compound  theory  remark  mass density [g/cm³]  modulus of elasticity [GPa]  average cation coordination number  average bond length [angstrom]  ΔEf [eV/atom]
amorphous ZnO–In2O3–GeO2 (45.2 mol% ZnO, 19 mol% In2O3, 35.7 mol% GeO2)  r2SCAN+rVV10  a learned potential made the glass  5.711  92.3  4.77  1.998  -1.71